Task: estimate the PBEsol result for Al7InN8 (space group P3m1, trigonal) ((10-10)-plane biaxial strain: +2%, cell clamped out of plane).
Answer: electron band mass 0.41 m_e

Task: estimate the PBE result for CoSb2Ti4 (space group I4/mcm, tetragonal).
Answer: largest local magnetic moment (spin contribution) 0.000 μB

Task: estimate the PBE result for CsCu4S3 (space group P4/mmm, tetragonal) (fixed RbCu4S3 cell).
Answer: density of states within about 0.2 eV of the Fermi energy 0.504 states/eV per atom

Q: What does r2SCAN give for TlFeSiO4 (space group P213)?
A: The largest local magnetic moment (spin contribution) is 4.080 μB.

Task: estimate the SevenNet-0 (machine-learned potential) result for In2GeSnO7 (space group Cm).
Answer: formation energy from the elements -1.61 eV/atom

Q: What does PBE give for B4DyFe4 (space group P42/n, tetragonal)?
A: The atomic volume is 10.2 A^3/atom.

Q: What does HSE06@PBE give for Cd4SnSiO8 (space group C2/m)?
A: The calculated smallest valence-to-conduction band gap at the same k-point is 1.810 eV.

Q: What does r2SCANh give for bismuth scandium oxide (space group R-3c, rhombohedral)?
A: The calculated smallest valence-to-conduction band gap at the same k-point is 3.031 eV.

Task: estimate the rev-vdW-DF2 result for MoW3 (space group P2/m, monoclinic).
Answer: formation energy from the elements 0.00 eV/atom

Q: What does PET-OMat-S (machine-learned potential) give for Al6NbTi (space group C2/m, monoclinic)?
A: The atomic volume is 15.9 A^3/atom.

Task: estimate the PBEsol result for HgMgO3Sn (space group Pmm2, orthorhombic) (P = 12 GPa).
Answer: unit cell dimension a 3.169 Å, lattice constant b 14.62 Å, lattice parameter c 3.194 Å, crystal density 8.787 g/cc, avg. NN distance rNN 2.113 Å and average distance from the Hg site to its 5 nearest neighbors 2.284 Å

Q: What does rVV10 give for ClGa2N (space group P3m1, trigonal)?
A: The unit cell dimension a is 3.293 Å, the lattice parameter c is 34.03 Å, the crystal density is 3.927 g/cc and the avg. NN distance rNN is 2.247 Å.